The (10-10) surface of hcp Ho in P6_3/mmc (Ho-terminated, with Ho beneath) was studied in DFT-r2SCAN, where its displacement of surface holmium atoms away from the middle of the slab equals -0.09 Å.
Within DFT-HSE06, N on O's site in BaLa2ZnO5 in I4/mcm (site 16l at 0.15 0.65 0.37) is found to have a (3+/2+) defect level above the top of the valence band of 0.81 eV, a (3+/2+) defect level below the bottom of the conduction band of 3.84 eV, a (2+/0) defect level above the top of the valence band of 1.15 eV, a (2+/0) defect level below the bottom of the conduction band of 3.51 eV, an acceptor ionization energy (0/−) of 1.68 eV and a (0/−) defect level below the bottom of the conduction band of 2.97 eV.
Within DFT-HSE06, the (011) surface of InSbS4 in P2/m (ending in half a plane of Sb over 2 S, from the bulk band edges) is found to have a conduction band minimum below the vacuum level of 5.10 eV.
Ba2PdIn in R3m was studied in r2SCAN+rVV10, where its shortest Pd–In bond length equals 2.75 Å, its shortest Ba–Pd bond length equals 3.45 Å and its shortest Ba–In bond length equals 3.48 Å.
An O vacancy in Ruddlesden-Popper SrLa2Al2O7 (site multiplicity 2, Wyckoff letter b, coordinates 0, 0, 0.5) was studied in r2SCAN with HSE06 band edges (remark: further charges may be stable), where its ZPL (h⁺ capture at q = +1) equals 3.64 eV, its lattice reorganization energy λ (h⁺ capture, initial q = +1) equals 1.25 eV, its average phonon energy for hole capture in charge state +1 equals 62 meV, its lower-bound Huang-Rhys factor for capture of a hole by the defect with charge +1 equals 20.0, its classical NMP hole-capture barrier (initial charge state +1) equals 1.15 eV and its luminescence peak if a centre of charge +1 captures a hole radiatively equals 2.39 eV.
Within DFT-HSE06, Al on Si's site next to P on Si's site in 3C-SiC in F-43m (remark: shallow levels aren't counted) is found to have an energetically favoured charge state throughout the gap of 0 e.
A La vacancy in SrLaGaO4 in I4mm (optimal growth conditions for forming the defect) was studied in r2SCAN with HSE06 band edges, where its defect formation enthalpy with the Fermi energy at midgap equals 1.54 eV.
Migration of the Zn vacancy in willemite-type Zn2GeO4 (ion charge: 2, path: the easiest) was studied in HSE06 on a learned potential's paths, where its migration energy barrier equals 0.74 eV.
The (101) surface of Sr2MnTeO6 in I4/m (terminated by half a layer of Mn, with O beneath, from the bulk band edges) was studied in DFT-HSE06, where its ionisation energy equals 3.86 eV.
Interstitial H in Ag2GaAlO4 in P-3m1 (in equilibrium with the phases into which the crystal would decompose) was studied in r2SCAN with HSE06 band edges (remark: further charges may be stable), where its charge-state +1 formation energy (EF at the VB maximum) equals 0.49 eV, its charge-state 0 formation energy (EF at the VB maximum) equals 2.85 eV and its charge-state -1 formation energy (EF at the VB maximum) equals 5.10 eV.
Within r2SCAN+rVV10 with HSE06 band edges, Se vacancy in La10Se19 in P42/n (site 8g at 0.07 0.61 0.75) (remark: further charges may be stable) is found to have a (2+/0) defect level above the top of the valence band of 0.23 eV, a (2+/0) defect level below the bottom of the conduction band of 0.82 eV, a (0/2−) defect level above the top of the valence band of 0.97 eV and a (0/2−) defect level below the bottom of the conduction band of 0.08 eV.
Within r2SCAN with HSE06 band edges, a S vacancy in perovskite SrHfS3 in Pnma (4c site (0.48, 0.25, 0.59), most favorable growth conditions for this defect) (remark: further charges may be stable) is found to have a defect formation enthalpy with the Fermi energy at midgap of -0.05 eV.
Within DFT-HSE06, Nb on Hf's site in CuInHfS4 in Imma is found to have a (+/0) defect level above the top of the valence band of 0.61 eV, a donor ionization energy (+/0) of 0.69 eV, an acceptor ionization energy (0/−) of 1.13 eV and a (0/−) defect level below the bottom of the conduction band of 0.17 eV.
Within DFT-r2SCAN, the Ge–Si exchange defect in GeSi3 in P-4m2 (charge: 0) is found to have a total energy change on exchanging the positions of two nearby atoms of -0.02 eV.
Within r2SCAN with HSE06 band edges, a substitutional Mo impurity at the Al site in AlN (optimal growth conditions for forming the defect) is found to have a charge-state -3 formation energy (EF at the VB maximum) of 19.84 eV.
Within r2SCAN with HSE06 band edges, a substitutional Li impurity at the Sr site in α-Sr3(PO4)2 (6c (0, 0, 0.21)) (remark: further charges may be stable) is found to have a ZPL energy for electron capture by the 0 charge state of 6.06 eV, a relaxation energy E_rel (electron capture, initial charge 0) of 1.79 eV, a mean phonon energy ħω for electron capture at q = 0 of 68 meV, a HR factor S, lower limit (e⁻ capture, charge state 0) of 26.3, a classical barrier for nonradiative electron capture in the 0 charge state of 2.55 eV and a vertical emission energy for radiative electron capture by the 0 state of 4.27 eV.